Calculated properties

When aluminum atoms randomly occupying scandium lattice sites in cubic ScAl2 (No. 227) (18% of Sc sites, equivalent to 5.9 per 100 total lattice sites) is calculated with GGA-PBEsol, the typical Sc–Sc NN distance is 3.26 Å, the typical shortest Sc–Al distance for each Sc atom is 3.05 Å and the typical Al–Al NN distance is 2.64 Å. When randomly placed Si atoms on Sc sites in ScSi (Cmcm) (6.2 per 100 lattice sites, or 12% of the Sc sites) is calculated with GGA-PBEsol (remark: many defects may have changed form on relaxing), the typical Sc–Sc NN distance is 3.28 Å, the typical shortest Sc–Si distance for each Sc atom is 2.72 Å and the typical Si–Si NN distance is 2.40 Å. We ran GGA-PBEsol on randomly placed Al vacancies in Al3Sc (Pm-3m) (12.0 per 100 lattice sites, or 16% of the Al sites) and found that its typical Sc–Sc NN distance is 3.98 Å, its typical shortest Sc–Al distance for each Sc atom is 2.84 Å and its typical Al–Al NN distance is 2.82 Å.